DD-PBE0 on HSE06 geometries predicts that Si on Ga's site next to a vacancy of Ga in zinc-blende GaP [F-43m] (charge +1, spin 3/2, about Cs symmetry, nucleus: P with 3 Ga at 2.34 to 2.37 Å, 3.92 Å from the atom with the most spin, mean of 2 alike) (remark: the ground state is unsure; the isotropic part lacks core polarization) has an A<sub>iso</sub>(³¹P) of 113 MHz and a ³¹P anisotropic hyperfine coupling constant b (A∥ = a + 2b) of 61.4 MHz.

HSE06 hybrid DFT gives antisite In on the P sublattice (InP) in InP (charge -1, spin 1/2, about Cs symmetry, nucleus: P with 4 In at 2.54 to 2.57 Å, 4.32 Å from the atom with the most spin) (remark: the isotropic part lacks core polarization) an A<sub>iso</sub>(³¹P) of 45.4 MHz and a ³¹P anisotropic hyperfine coupling constant b (A∥ = a + 2b) of 13.4 MHz.